Relaxed structures from a DFT study of cleavage through a sheet of Nb on Co sites in the (111) plane of CoSi2 (Fm-3m); fluorite-type structure, 2.05 Nb per nm² or 1 per 4 primitive cells of the plane, neutral cell, cut between atomic planes 1.53 Å apart, with Si outermost on both sides

They can include metastable forms, forms that only their symmetry keeps from distorting, and reference structures, such as a clean host or a free molecule. Many lattices were held, and may come from another functional. Learned potentials proposed many of the starting structures, and made any amorphous part.

A slab (15 Co, 1 Nb and 32 Si atoms), relaxed in r2SCAN with the first 16 atoms held:
48
Lattice="7.5133 0 0 3.7567 6.5068 0 0 0 23.2" pbc="T T F"
Co 3.758 2.168 10.084
Co 7.514 2.168 10.084
Co 5.636 5.422 10.084
Co 9.393 5.422 10.084
Si 0.001 -0.001 10.851
Si 3.758 -0.001 10.851
Si 1.879 3.253 10.851
Si 5.636 3.253 10.851
Si 3.758 2.168 12.385
Si 7.514 2.168 12.385
Si 5.636 5.422 12.385
Si 9.393 5.422 12.385
Co 0.001 -0.001 13.151
Co 3.758 -0.001 13.151
Co 1.879 3.253 13.151
Co 5.636 3.253 13.151
Si 0.001 -0.001 6.365
Si 1.878 3.252 6.375
Si 5.636 3.254 6.375
Si 7.516 6.505 6.375
Co 1.879 1.084 7.022
Co 5.636 1.084 7.022
Co 3.758 4.337 7.022
Co 7.514 4.337 7.033
Si 3.758 2.168 7.784
Si 7.515 2.167 7.786
Si 5.635 5.422 7.786
Si 9.394 5.423 7.786
Si 1.878 1.085 9.317
Si 5.636 1.083 9.317
Si 3.759 4.337 9.317
Si 7.514 4.337 9.326
Si 5.619 1.021 13.867
Si 1.834 1.13 13.867
Si 3.82 4.354 13.867
Si 7.514 4.337 13.991
Si 0.001 -0.001 15.421
Si 3.438 0.077 15.404
Si 5.729 2.938 15.404
Si 2.106 3.491 15.404
Co 5.424 0.689 16.185
Co 1.643 1.465 16.185
Co 4.206 4.351 16.185
Nb 7.514 4.337 16.674
Si 3.758 2.168 16.799
Si 7.12 1.833 17.075
Si 9.88 5.248 17.075
Si 5.543 5.931 17.075

A periodic cell of the crystal with a sheet of the guest (Co15NbSi32), relaxed in r2SCAN with its height free:
{"group": "R-3m", "cell": {"a": 7.513, "c": 37.587}, "sites": [["Co", "3b", 0, 0, 0.5], ["Co", "6c", 0, 0, 0.2494], ["Co", "9d", 0, 0.5, 0.5], ["Co", "9e", 0, 0.5, 0], ["Co", "18h", 0.0036, 0.5018, 0.2486], ["Nb", "3a", 0, 0, 0], ["Si", "6c", 0, 0, 0.0685], ["Si", "6c", 0, 0, 0.1875], ["Si", "6c", 0, 0, 0.3105], ["Si", "6c", 0, 0, 0.4394], ["Si", "18h", 0.0001, 0.5, 0.813], ["Si", "18h", 0.0018, 0.5009, 0.4391], ["Si", "18h", 0.0036, 0.5018, 0.9363], ["Si", "18h", 0.0323, 0.5161, 0.3087]]}

A periodic cell of the crystal with a sheet of the guest (15 Co, 1 Nb and 32 Si atoms), relaxed in r2SCAN with its height free:
48
Lattice="7.5133 0 0 3.7567 6.5068 0 -3.7567 -2.1689 12.427" pbc="T T T"
Si 1.873 3.388 0.741
Si 3.607 -0.015 0.835
Si 5.674 3.152 0.851
Si 7.244 0.101 1.14
Co 1.691 1.163 1.399
Co 3.783 4.415 1.414
Co 7.482 4.319 1.547
Co 5.39 1.089 1.769
Si 3.567 2.262 2.303
Si 5.62 5.462 2.324
Si 7.385 2.2 2.437
Si 9.322 5.379 2.414
Si 1.819 1.118 3.826
Si 3.759 4.364 3.827
Si 7.492 4.341 3.903
Si 5.616 1.078 4.015
Co 3.7 2.199 4.586
Co 5.633 5.468 4.597
Co 7.489 2.181 4.689
Co 9.404 5.381 4.681
Si 0.003 0.001 5.437
Si 3.759 0.017 5.403
Si 5.599 3.291 5.394
Si 1.851 3.234 5.479
Si 1.945 -1.035 6.903
Si 3.759 2.18 6.918
Si -1.835 -1.15 6.972
Si -0.025 2.185 6.965
Co 0.036 -0.013 7.744
Co 3.871 0.027 7.698
Co 5.587 3.34 7.691
Co 1.859 3.163 7.819
Si 1.97 0.956 8.508
Si 5.726 1.188 8.46
Si 3.696 4.336 8.516
Si 7.503 4.368 8.48
Si 0.134 -0.061 10.014
Si 4.128 0.08 9.956
Si 5.524 3.447 9.972
Si 2.033 2.854 10.05
Co 5.931 1.399 10.798
Co 2.194 0.655 10.898
Co 3.544 4.296 10.899
Nb 7.703 4.28 11.16
Si -1.66 -0.674 11.612
Si 0.417 1.818 11.616
Si 3.858 2.12 11.645
Si 1.671 -1.281 11.875
